Compound; Symmetry; Functional; Result
CrPd9In2; P4/mmm; r²SCAN; "field gradient Vzz (Cr) 1.11 ×10²¹ V/m²; field gradient's asymmetry (Cr) 0.00; quadrupole coupling size (Cr) 4.01 MHz; highest NQR line (Cr) 2.01 MHz; field gradient Vzz (In) 0.26 ×10²¹ V/m²; field gradient's asymmetry (In) 0.00"
HfGaNaBr6; P-31c; r2SCAN+rVV10; "field gradient Vzz (Na) 0.161 ×10²¹ V/m²; field gradient's asymmetry (Na) 0.00; quadrupole coupling size (Na) 0.405 MHz; highest NQR line (Na) 0.202 MHz; field gradient Vzz (Ga) 0.169 ×10²¹ V/m²; field gradient's asymmetry (Ga) 0.00"
BeYCsTe3; Cmcm; r2SCAN+rVV10; "field gradient Vzz (Cs) 4.14 ×10²¹ V/m²; field gradient's asymmetry (Cs) 0.97; quadrupole coupling size (Cs) 0.344 MHz; highest NQR line (Cs) 0.066 MHz; field gradient Vzz (Y) 2.69 ×10²¹ V/m²; field gradient's asymmetry (Y) 0.50"
Ba2OS; Cmc21; r2SCAN+rVV10; "field gradient Vzz (O) -1.97 ×10²¹ V/m²; field gradient's asymmetry (O) 0.95; quadrupole coupling size (O) 1.22 MHz; highest NQR line (O) 0.324 MHz; field gradient Vzz (S) -1.66 ×10²¹ V/m²; field gradient's asymmetry (S) 0.61"
CuPdBaSi; R3m; r²SCAN; "field gradient Vzz (Ba) -18.9 ×10²¹ V/m²; field gradient's asymmetry (Ba) 0.00; quadrupole coupling size (Ba) 108 MHz; highest NQR line (Ba) 53.9 MHz; field gradient Vzz (Pd) 11.5 ×10²¹ V/m²; field gradient's asymmetry (Pd) 0.00"
NaLa2GaS5; Cmc21; r²SCAN; "field gradient Vzz (Na) 0.03 ×10²¹ V/m²; field gradient's asymmetry (Na) 0.65; quadrupole coupling size (Na) 0.076 MHz; highest NQR line (Na) 0.041 MHz; field gradient Vzz (Ga) -0.69 ×10²¹ V/m²; field gradient's asymmetry (Ga) 0.32"
Rb2CsHTe; P4/mmm; r2SCAN+rVV10; "field gradient Vzz (Te) 6.37 ×10²¹ V/m²; field gradient's asymmetry (Te) 0.00"
GaCa3Sb3; Cmce; r2SCAN+rVV10; "field gradient Vzz (Ga) -2.01 ×10²¹ V/m²; field gradient's asymmetry (Ga) 0.44; quadrupole coupling size (Ga) 8.32 MHz; highest NQR line (Ga) 4.29 MHz"
Mn2La3C6; P63/m; r²SCAN; "field gradient Vzz (La) 4.10 ×10²¹ V/m²; field gradient's asymmetry (La) 0.53; quadrupole coupling size (La) 20.4 MHz; highest NQR line (La) 4.25 MHz"
AlPoAt; P21/c; r2SCAN+rVV10; "field gradient Vzz (At) 108 ×10²¹ V/m²; field gradient's asymmetry (At) 0.09"
NbZr3Y3N8; R-3m; r²SCAN; "field gradient Vzz (Nb) 0.41 ×10²¹ V/m²; field gradient's asymmetry (Nb) 0.00; quadrupole coupling size (Nb) 3.20 MHz; highest NQR line (Nb) 0.534 MHz"
Mn4WTa3; Pmmm; r²SCAN; "field gradient Vzz (W) -2.64 ×10²¹ V/m²; field gradient's asymmetry (W) 0.73"
PbRb2As2O7; C2/c; r²SCAN; "field gradient Vzz (Rb) 2.58 ×10²¹ V/m²; field gradient's asymmetry (Rb) 0.97; quadrupole coupling size (Rb) 8.33 MHz; highest NQR line (Rb) 4.78 MHz; field gradient Vzz (Pb) 9.59 ×10²¹ V/m²; field gradient's asymmetry (Pb) 0.32"
Sn2InAgBa; I-4m2; r²SCAN; "field gradient Vzz (Ba) 2.93 ×10²¹ V/m²; field gradient's asymmetry (Ba) 0.00; quadrupole coupling size (Ba) 16.7 MHz; highest NQR line (Ba) 8.35 MHz; field gradient Vzz (Ag) -3.69 ×10²¹ V/m²; field gradient's asymmetry (Ag) 0.00"
Sn2V4CN; P-3m1; r²SCAN; "field gradient Vzz (Sn) -28.7 ×10²¹ V/m²; field gradient's asymmetry (Sn) 0.00; field gradient Vzz (C) 0.09 ×10²¹ V/m²; field gradient's asymmetry (C) 0.00; field gradient Vzz (N) -0.28 ×10²¹ V/m²; field gradient's asymmetry (N) 0.00"
RuCs3Cl6; C2/m; r2SCAN+rVV10; "field gradient Vzz (Ru) 18.4 ×10²¹ V/m²; field gradient's asymmetry (Ru) 0.02; quadrupole coupling size (Ru) 205 MHz; highest NQR line (Ru) 61.5 MHz"
Ca2Mg3Ag4; Cmce; r²SCAN; "field gradient Vzz (Ca) 1.29 ×10²¹ V/m²; field gradient's asymmetry (Ca) 0.15; quadrupole coupling size (Ca) 1.27 MHz; highest NQR line (Ca) 0.272 MHz"
C11H15BF2; P-1; r2SCAN+rVV10; "field gradient Vzz (B) 3.34 ×10²¹ V/m²; field gradient's asymmetry (B) 0.70; quadrupole coupling size (B) 3.28 MHz; highest NQR line (B) 1.77 MHz"
AlNiCoSc2; Imm2; r²SCAN; "field gradient Vzz (Sc) -2.18 ×10²¹ V/m²; field gradient's asymmetry (Sc) 0.58; quadrupole coupling size (Sc) 11.6 MHz; highest NQR line (Sc) 2.40 MHz; field gradient Vzz (Co) 3.89 ×10²¹ V/m²; field gradient's asymmetry (Co) 0.60"
PtLa2Se; P63/mmc; r2SCAN+rVV10; "field gradient Vzz (La) -8.67 ×10²¹ V/m²; field gradient's asymmetry (La) 0.00; quadrupole coupling size (La) 43.2 MHz; highest NQR line (La) 9.26 MHz; field gradient Vzz (Se) 1.77 ×10²¹ V/m²; field gradient's asymmetry (Se) 0.00"
In3MgK3Br8; R-3m; r2SCAN+rVV10; "field gradient Vzz (K) 1.19 ×10²¹ V/m²; field gradient's asymmetry (K) 0.54; quadrupole coupling size (K) 1.73 MHz; highest NQR line (K) 0.908 MHz; field gradient Vzz (Mg) -0.029 ×10²¹ V/m²; field gradient's asymmetry (Mg) 0.00"
Ni4SrGe6; I-42m; r²SCAN; "field gradient Vzz (Sr) 6.75 ×10²¹ V/m²; field gradient's asymmetry (Sr) 0.00; quadrupole coupling size (Sr) 49.8 MHz; highest NQR line (Sr) 8.29 MHz; field gradient Vzz (Ni) -1.53 ×10²¹ V/m²; field gradient's asymmetry (Ni) 0.68"
Ba3Li2I8; C2/m; r2SCAN+rVV10; "field gradient Vzz (Li) 0.076 ×10²¹ V/m²; field gradient's asymmetry (Li) 0.34; quadrupole coupling size (Li) 0.073 MHz; highest NQR line (Li) 0.037 MHz"
ScTi2Ir9; P4/mmm; r²SCAN; "field gradient Vzz (Sc) 0.40 ×10²¹ V/m²; field gradient's asymmetry (Sc) 0.00; quadrupole coupling size (Sc) 2.14 MHz; highest NQR line (Sc) 0.458 MHz; field gradient Vzz (Ti) -0.18 ×10²¹ V/m²; field gradient's asymmetry (Ti) 0.00"
La3YSe4; Cmmm; r2SCAN+rVV10; "field gradient Vzz (Y) 0.34 ×10²¹ V/m²; field gradient's asymmetry (Y) 0.38"
Co2Te3; R-3c; r²SCAN; "field gradient Vzz (Co) 2.26 ×10²¹ V/m²; field gradient's asymmetry (Co) 0.00; quadrupole coupling size (Co) 23.0 MHz; highest NQR line (Co) 4.93 MHz; field gradient Vzz (Te) -17.5 ×10²¹ V/m²; field gradient's asymmetry (Te) 0.80"
Al9Ni2Y3; Immm; r²SCAN; "field gradient Vzz (Ni) 1.12 ×10²¹ V/m²; field gradient's asymmetry (Ni) 0.43; quadrupole coupling size (Ni) 4.40 MHz; highest NQR line (Ni) 2.27 MHz"
NaPO3NH3; P63; r²SCAN; "field gradient Vzz (O) 7.80 ×10²¹ V/m²; field gradient's asymmetry (O) 0.10; quadrupole coupling size (O) 4.83 MHz; highest NQR line (O) 1.45 MHz; field gradient Vzz (N) -0.065 ×10²¹ V/m²; field gradient's asymmetry (N) 0.00"
GaCu3S4; I-42m; r²SCAN; "field gradient Vzz (Ga) -0.30 ×10²¹ V/m²; field gradient's asymmetry (Ga) 0.00; quadrupole coupling size (Ga) 1.24 MHz; highest NQR line (Ga) 0.619 MHz; field gradient Vzz (S) 4.63 ×10²¹ V/m²; field gradient's asymmetry (S) 0.15"
Pt2PdSr8; C2/m; r²SCAN; "field gradient Vzz (Pd) -4.08 ×10²¹ V/m²; field gradient's asymmetry (Pd) 0.13; quadrupole coupling size (Pd) 65.1 MHz; highest NQR line (Pd) 19.5 MHz"
Rh14FeMg; P4/mmm; r²SCAN; "field gradient Vzz (Mg) 0.08 ×10²¹ V/m²; field gradient's asymmetry (Mg) 0.00; quadrupole coupling size (Mg) 0.371 MHz; highest NQR line (Mg) 0.111 MHz; field gradient Vzz (Fe) -0.65 ×10²¹ V/m²; field gradient's asymmetry (Fe) 0.00"
Cu2AgRbCl4; I222; r2SCAN+rVV10; "field gradient Vzz (Cu) -7.96 ×10²¹ V/m²; field gradient's asymmetry (Cu) 0.22; quadrupole coupling size (Cu) 42.3 MHz; highest NQR line (Cu) 21.3 MHz; field gradient Vzz (Cl) 7.85 ×10²¹ V/m²; field gradient's asymmetry (Cl) 0.95"